First-principles data

Compound	Symmetry	Functional	Modulus of elasticity in shear [GPa]	Elastic modulus [GPa]	Negative ratio of transverse to axial strain	Calculated density [g/cm³]	Bulk modulus [GPa]	Elastic anisotropy (universal index)
YPd4CuSn2	R-3m	r²SCAN	23.7	66.4	0.40	9.62	103	3.6
SrBiO₃	R3	r²SCAN	36.3	96.6	0.33	6.97	90.3	0.39
Tb₂Mg	I4/mmm	r²SCAN	22.0	55.3	0.26	6.46	37.1	3.4
Gd2AlGe6	C2/m	r²SCAN	45.0	114	0.26	7.01	80.5	0.50
Sr₃GaAlGe₂	Imm2	r²SCAN	34.0	81.4	0.20	4.30	44.4	0.16
La₈Sn₅As	I4̄	r²SCAN	26.6	67.6	0.27	6.38	49.6	0.23
Ti₅NbC₆	C2/m	r²SCAN	204	489	0.20	5.42	272	0.00
AlTi₄Se₄S₄	F4̄3m	r²SCAN	31.6	80.6	0.27	3.96	59.6	0.27
Sc₂AgZn	Pmma	r²SCAN	39.6	103	0.30	5.69	84.7	0.74
Ca₂MgRh₂	Immm	r²SCAN	29.6	77.5	0.31	4.84	66.5	0.39
Ta₄GaSi	P4/mcc	r²SCAN	128	320	0.25	13.9	214	0.22
Hf₂Fe₃Co	R3̄m	r²SCAN	88.1	224	0.27	11.3	162	0.21
Hf₄RhAl	I422	r²SCAN	40.8	111	0.36	12	134	0.23
La₂Co₅Si₄	Fmmm	r²SCAN	68.1	173	0.27	6.60	124	0.69
BaSrCaSeO₆	F4̄3m	r²SCAN	70.5	178	0.27	5.48	127	0.20
YAl₁₁	I4₁/amd	r²SCAN	23.1	63.5	0.37	3.02	83.2	0.17